bcc W bicrystal containing interstitial C at an asymmetric Σ75 boundary, (3 -4 0)∥(2 -11 10), misoriented by 52.2°, 135 sites prescreened with a machine-learned potential, this one at rank 122 from the most stable, 0.66 solute atoms per square nanometre by r2SCAN -> nearest-neighbour C–W spacing (minimum) 1.95 Å, Bader charge of the C solute -1.73 e, atomic volume of the C solute (Voronoi) 9.3 Å³